Calculated properties

- Sc2AlInN4 (space group Pmmm): DFT-PBEsol energy relative to the Pmm2 ordering -7.082 meV per atom
- orthorhombic Pb<sub>2</sub>ZrSnO<sub>6</sub> (space group #38): RPBE (remark: doubtful: it includes the strain energy of another functional's geometry) energy relative to the Pmm2 ordering -8.396 meV per atom
- tetragonal ordered In<sub>0.5</sub>Ga<sub>0.5</sub>As<sub>0.5</sub>Sb<sub>0.5</sub> (space group #119): PBE+D3 (remark: doubtful: it includes the strain energy of another functional's geometry) energy relative to the Pmm2 ordering 4.083 meV per atom
- orthorhombic NbW<sub>3</sub>S<sub>8</sub> (space group #63): MACE-MPA-0 (machine-learned potential) (remark: doubtful: it includes the strain energy of another functional's geometry) energy relative to the Pmm2 ordering 7.282 meV per atom
- orthorhombic ordered Hg<sub>0.5</sub>Cd<sub>0.5</sub>Se<sub>0.5</sub>Te<sub>0.5</sub> (space group #17): DFT-PBEsol energy relative to the Pmm2 ordering -0.571 meV per atom
- orthorhombic ordered InP<sub>0.25</sub>As<sub>0.75</sub> (space group #38): DFT-r2SCAN (remark: doubtful: it includes the strain energy of another functional's geometry) energy relative to the Pmm2 ordering 1.590 meV per atom
- tetragonal ScBa<sub>2</sub>TaO<sub>6</sub> (space group #123), ordered, space group P4/mmm, 67% unlike pairs: r2SCAN+rVV10 (remark: doubtful: it includes the strain energy of another functional's geometry) energy relative to the Pmm2 ordering -38.25 meV per atom
- WMo3N2 (space group P-4m2), P-4m2 order with 50% unlike pairs: PET-OMAD-S (machine-learned potential) energy relative to the Pmm2 ordering 0.724 meV per atom
- orthorhombic ordered GaP<sub>0.25</sub>As<sub>0.75</sub> (space group #38): GFN1-xTB (tight binding) energy relative to the Pmm2 ordering 0.135 meV per atom
- Pb2ZrGeO6 (space group I4mm), Amm2 order with 100% unlike pairs: DFT-PBEsol (remark: doubtful: it includes the strain energy of another functional's geometry) energy relative to the Pmm2 ordering -31.94 meV per atom
- Al4PAs2Sb (space group Amm2): PBE0 (remark: doubtful: it includes the strain energy of another functional's geometry) energy relative to the Pmm2 ordering 15.24 meV per atom
- orthorhombic ordered Sn<sub>0.75</sub>Ge<sub>0.25</sub>O<sub>2</sub> (space group #71): DFT-PBE energy relative to the Pmm2 ordering -6.743 meV per atom
- orthorhombic TaMo<sub>3</sub>As<sub>4</sub> (space group #42): DFT-PBEsol (remark: doubtful: it includes the strain energy of another functional's geometry) energy relative to the Pmm2 ordering 0.299 meV per atom
- orthorhombic HfZrCN (space group #31): DFT-r2SCAN (remark: doubtful: it includes the strain energy of another functional's geometry) energy relative to the Pmm2 ordering 10.55 meV per atom
- InGaPSb (space group I-4m2): DFT-PBEsol (remark: doubtful: it includes the strain energy of another functional's geometry) energy relative to the Pmm2 ordering 6.412 meV per atom
- cubic ordered BaHf<sub>0.5</sub>Ti<sub>0.5</sub>O<sub>3</sub> (space group #225): PBEsol+U (remark: doubtful: it includes the strain energy of another functional's geometry) energy relative to the Pmm2 ordering -14.63 meV per atom